{"formula": "MoRu7 intermetallic", "sg": "No. 187", "case": "at 600 K", "xc": "r2SCAN", "remark": "metallic, and in good metals electrons carry most of the heat; by r2SCAN, their part is 56 W/(m K) at 300 K; the lattice part leaves out scattering by electrons, so may be too high", "lattice thermal conductivity (a) [W/(m K)]": 12, "lattice thermal conductivity (b) [W/(m K)]": 12, "lattice thermal conductivity (c) [W/(m K)]": 18}
{"formula": "BaGaAlSe4 (barium gallium aluminum selenide)", "sg": "No. 125", "case": "at 300 K", "xc": "r²SCAN+rVV10", "lattice thermal conductivity [W/(m K)]": 2.8, "isotopically pure lattice thermal conductivity [W/(m K)]": 2.8, "lattice thermal conductivity in 100 nm grains [W/(m K)]": 2.0, "lattice thermal diffusivity [mm²/s]": 2.0, "isochoric heat capacity [MJ/(m³ K)]": 1.36, "heat capacity weighted anharmonic linewidth percent of frequency": 1.3}
{"formula": "AlB12C2", "sg": "Cm", "case": "at 600 K", "xc": "r2SCAN", "lattice thermal conductivity [W/(m K)]": 17, "isotopically pure lattice thermal conductivity [W/(m K)]": 18, "lattice thermal conductivity in 100 nm grains [W/(m K)]": 11, "lattice thermal diffusivity [mm²/s]": 4.0, "isochoric heat capacity [MJ/(m³ K)]": 4.26, "heat capacity weighted anharmonic linewidth percent of frequency": 1.1}
{"formula": "CaGe2NbO7", "sg": "C2", "case": "at 300 K", "xc": "r2SCAN", "lattice thermal conductivity (a) [W/(m K)]": 2.0, "lattice thermal conductivity (b) [W/(m K)]": 1.5, "lattice thermal conductivity (c) [W/(m K)]": 2.1}
{"formula": "BaAg2Hg2O4 (barium silver mercury oxide)", "sg": "No. 125", "case": "at 300 K", "xc": "r2SCAN", "lattice thermal conductivity [W/(m K)]": 1.5, "isotopically pure lattice thermal conductivity [W/(m K)]": 1.5, "lattice thermal conductivity in 100 nm grains [W/(m K)]": 1.2, "lattice thermal diffusivity [mm²/s]": 0.74, "isochoric heat capacity [MJ/(m³ K)]": 1.97, "heat capacity weighted anharmonic linewidth percent of frequency": 4.3}
{"formula": "BaSSe2", "sg": "No. 113", "case": "at 300 K", "xc": "r²SCAN+rVV10", "lattice thermal conductivity (a) [W/(m K)]": 1.4, "lattice thermal conductivity (b) [W/(m K)]": 1.4, "lattice thermal conductivity (c) [W/(m K)]": 1.3}
{"formula": "Mo2Ga2C", "sg": "P63/mmc", "case": "at 600 K", "xc": "r2SCAN", "remark": "metallic, and in good metals electrons carry most of the heat; by r2SCAN, their part is 27 W/(m K) at 300 K; the lattice part leaves out scattering by electrons, so may be too high", "lattice thermal conductivity [W/(m K)]": 4.0, "isotopically pure lattice thermal conductivity [W/(m K)]": 4.1, "lattice thermal conductivity in 100 nm grains [W/(m K)]": 3.1, "lattice thermal diffusivity [mm²/s]": 1.5, "isochoric heat capacity [MJ/(m³ K)]": 2.74, "heat capacity weighted anharmonic linewidth percent of frequency": 2.7}
{"formula": "Ni2O6SbY", "sg": "No. 146", "case": "at 600 K", "xc": "r²SCAN+U", "lattice thermal conductivity [W/(m K)]": 4.3, "isotopically pure lattice thermal conductivity [W/(m K)]": 4.3, "lattice thermal conductivity in 100 nm grains [W/(m K)]": 3.1, "lattice thermal diffusivity [mm²/s]": 1.3, "isochoric heat capacity [MJ/(m³ K)]": 3.34, "heat capacity weighted anharmonic linewidth percent of frequency": 3.7}
{"formula": "NiFeS4 (nickel iron sulfide)", "sg": "No. 14", "case": "at 600 K", "xc": "r2SCAN", "lattice thermal conductivity (a) [W/(m K)]": 8.0, "lattice thermal conductivity (b) [W/(m K)]": 8.4, "lattice thermal conductivity (c) [W/(m K)]": 8.4}
{"formula": "SrTi2O5 (strontium titanium oxide)", "sg": "No. 5", "case": "at 300 K", "xc": "r2SCAN", "lattice thermal conductivity (a) [W/(m K)]": 1.5, "lattice thermal conductivity (b) [W/(m K)]": 2.5, "lattice thermal conductivity (c) [W/(m K)]": 1.7}
{"formula": "Sc2Te3", "sg": "C2/m", "case": "at 300 K", "xc": "r²SCAN+rVV10", "lattice thermal conductivity [W/(m K)]": 3.7, "isotopically pure lattice thermal conductivity [W/(m K)]": 3.8, "lattice thermal conductivity in 100 nm grains [W/(m K)]": 2.3, "lattice thermal diffusivity [mm²/s]": 2.8, "isochoric heat capacity [MJ/(m³ K)]": 1.34, "heat capacity weighted anharmonic linewidth percent of frequency": 1.5}
{"formula": "Ge2MgMnO6", "sg": "No. 15", "case": "at 300 K", "xc": "r²SCAN+U", "lattice thermal conductivity (a) [W/(m K)]": 7.0, "lattice thermal conductivity (b) [W/(m K)]": 6.8, "lattice thermal conductivity (c) [W/(m K)]": 9.9}
{"formula": "CeBS3 (cerium(III) thioborate)", "sg": "No. 33", "case": "at 600 K", "xc": "r2SCAN", "lattice thermal conductivity [W/(m K)]": 0.78, "isotopically pure lattice thermal conductivity [W/(m K)]": 0.78, "lattice thermal conductivity in 100 nm grains [W/(m K)]": 0.68, "lattice thermal diffusivity [mm²/s]": 0.42, "isochoric heat capacity [MJ/(m³ K)]": 1.87, "heat capacity weighted anharmonic linewidth percent of frequency": 5.9}
{"formula": "Hf3Ni4Bi2Sb2", "sg": "I-42m", "case": "at 300 K", "xc": "r2SCAN", "lattice thermal conductivity [W/(m K)]": 7.7, "isotopically pure lattice thermal conductivity [W/(m K)]": 7.7, "lattice thermal conductivity in 100 nm grains [W/(m K)]": 3.9, "lattice thermal diffusivity [mm²/s]": 4.0, "isochoric heat capacity [MJ/(m³ K)]": 1.92, "heat capacity weighted anharmonic linewidth percent of frequency": 0.72}
{"formula": "GaNbO4 (gallium orthoniobate)", "sg": "No. 30", "case": "at 300 K", "xc": "r2SCAN", "lattice thermal conductivity [W/(m K)]": 5.1, "isotopically pure lattice thermal conductivity [W/(m K)]": 5.1, "lattice thermal conductivity in 100 nm grains [W/(m K)]": 3.8, "lattice thermal diffusivity [mm²/s]": 1.8, "isochoric heat capacity [MJ/(m³ K)]": 2.89, "heat capacity weighted anharmonic linewidth percent of frequency": 3.1}
{"formula": "BaGd2S4 (barium gadolinium sulfide)", "sg": "No. 62", "case": "at 600 K", "xc": "r²SCAN+rVV10", "lattice thermal conductivity [W/(m K)]": 1.6, "isotopically pure lattice thermal conductivity [W/(m K)]": 1.6, "lattice thermal conductivity in 100 nm grains [W/(m K)]": 1.3, "lattice thermal diffusivity [mm²/s]": 1.0, "isochoric heat capacity [MJ/(m³ K)]": 1.57, "heat capacity weighted anharmonic linewidth percent of frequency": 3.9}
{"formula": "SrAgAs (strontium silver arsenide)", "sg": "No. 189", "case": "at 300 K", "xc": "r2SCAN", "remark": "metallic, and in good metals electrons carry most of the heat; the lattice part leaves out scattering by electrons, so may be too high", "lattice thermal conductivity (a) [W/(m K)]": 0.79, "lattice thermal conductivity (b) [W/(m K)]": 0.79, "lattice thermal conductivity (c) [W/(m K)]": 1.2}
{"formula": "NiGa2Se4", "sg": "P-3m1", "case": "at 300 K", "xc": "r²SCAN+rVV10", "lattice thermal conductivity [W/(m K)]": 10, "isotopically pure lattice thermal conductivity [W/(m K)]": 11, "lattice thermal conductivity in 100 nm grains [W/(m K)]": 5.9, "lattice thermal diffusivity [mm²/s]": 5.9, "isochoric heat capacity [MJ/(m³ K)]": 1.73, "heat capacity weighted anharmonic linewidth percent of frequency": 0.92}
{"formula": "MgCoO2 (magnesium cobalt oxide)", "sg": "No. 11", "case": "at 600 K", "xc": "r²SCAN+U", "lattice thermal conductivity [W/(m K)]": 6.9, "isotopically pure lattice thermal conductivity [W/(m K)]": 6.9, "lattice thermal conductivity in 100 nm grains [W/(m K)]": 5.2, "lattice thermal diffusivity [mm²/s]": 1.7, "isochoric heat capacity [MJ/(m³ K)]": 4.10, "heat capacity weighted anharmonic linewidth percent of frequency": 3.5}
{"formula": "MgGe(BO3)2", "sg": "R-3", "case": "at 300 K", "xc": "r2SCAN", "lattice thermal conductivity (a) [W/(m K)]": 22, "lattice thermal conductivity (b) [W/(m K)]": 22, "lattice thermal conductivity (c) [W/(m K)]": 13}
{"formula": "AsCaP", "sg": "No. 6", "case": "at 300 K", "xc": "r2SCAN", "lattice thermal conductivity [W/(m K)]": 4.2, "isotopically pure lattice thermal conductivity [W/(m K)]": 4.2, "lattice thermal conductivity in 100 nm grains [W/(m K)]": 2.9, "lattice thermal diffusivity [mm²/s]": 2.4, "isochoric heat capacity [MJ/(m³ K)]": 1.76, "heat capacity weighted anharmonic linewidth percent of frequency": 1.7}
{"formula": "O6Sc2Se", "sg": "No. 150", "case": "at 600 K", "xc": "r2SCAN", "lattice thermal conductivity (a) [W/(m K)]": 2.8, "lattice thermal conductivity (b) [W/(m K)]": 2.8, "lattice thermal conductivity (c) [W/(m K)]": 3.6}
{"formula": "HfH2S", "sg": "R3m", "case": "at 300 K", "xc": "r2SCAN", "lattice thermal conductivity [W/(m K)]": 31, "isotopically pure lattice thermal conductivity [W/(m K)]": 32, "lattice thermal conductivity in 100 nm grains [W/(m K)]": 15, "lattice thermal diffusivity [mm²/s]": 15, "isochoric heat capacity [MJ/(m³ K)]": 2.05, "heat capacity weighted anharmonic linewidth percent of frequency": 1.1}
{"formula": "Ge2InNaO6 pyroxene", "case": "at 600 K", "xc": "r2SCAN", "lattice thermal conductivity [W/(m K)]": 1.9, "isotopically pure lattice thermal conductivity [W/(m K)]": 1.9, "lattice thermal conductivity in 100 nm grains [W/(m K)]": 1.7, "lattice thermal diffusivity [mm²/s]": 0.63, "isochoric heat capacity [MJ/(m³ K)]": 3.02, "heat capacity weighted anharmonic linewidth percent of frequency": 7.3}